Compound, Symmetry, System, Functional, Remark, Result
manganese(II) hexafluorotitanate, #225, "ε_[111] = -2%, uniaxial", hybrid DFT (HSE06), -, highest spin moment of any atom 4.472 μ_B; E_strain 0.818 meV/atom; uniaxial stress σ (positive in tension) -0.811 GPa
iron thiogallate, #111, -, HSE12s, not the ground state, highest spin moment of any atom 3.609 μ_B